At the optB88-vdW//rev-vdW-DF2 level, the MoOBr$_{3}$/Mo(321) adsorption system (remark: the same calculation in rev-vdW-DF2 missed its lab check on binding energies; some starts fell apart, so it may be short-lived) shows a harmonic free energy of adsorption at 10 Pa and 200 °C of -5.19 eV, a harmonic free energy of adsorption at 10 Pa and 300 °C of -4.88 eV and a harmonic free energy of adsorption at 10 Pa and 400 °C of -4.58 eV.